{"compound": "bare β-Mo2N(001)", "system": "etch step *NH2 + *NH → *N + NH3(g) (NH3 forming from NH2 and a neighbouring NH; once the site has reacted with 3 HBr), 1.44 nm² cell", "method": "r2SCAN+rVV10", "remark": "other bonds change too; r2SCAN+rVV10's magnetism here may be an artefact; the surface is metastable, as it has a lower form", "r(N-H) at the TS, bond formed [Å]": 1.53, "r(N-H) at the TS, bond broken [Å]": 1.16, "N-Mo distance at the transition state, a bond that the reaction breaks, shorter of two [Å]": 2.12, "N-Mo interatomic distance at the saddle point, longer of two bonds the reaction breaks [Å]": 3.46, "lower bound on the imaginary frequency of the transition state [cm^-1]": 769}